DFT results

| Crystal | Method | Remark | Result |
|---|---|---|---|
| Ti$_{0.89}$Nb$_{0.11}$O$_{2.06}$ glass | r2SCAN+rVV10 | a learned potential made the glass | density 3.987 g/cm³; Young's modulus 106 GPa; mean coordination of the cations 5.53; mean bond length 1.935 Å; formation energy -3.23 eV/atom |
| S-Ge glass (20 at.% Ge, balance S) | HSE06 | a learned potential made the glass | computed gap without tail states 3.22 eV |
| La$_{0.5}$Zr$_{0.36}$Ta$_{0.14}$O$_{1.82}$ glass | r2SCAN | a learned potential made the glass | static dielectric constant 24.2 |
| silicon magnesium oxynitride glass (Mg/(Si+Mg) = 0.05, N/(N+O) = 0.17) | r2SCAN+rVV10 | a learned potential made the glass | density 2.507 g/cm³; Young's modulus 104 GPa; mean coordination of the cations 4.02; mean bond length 1.672 Å; formation energy -2.57 eV/atom |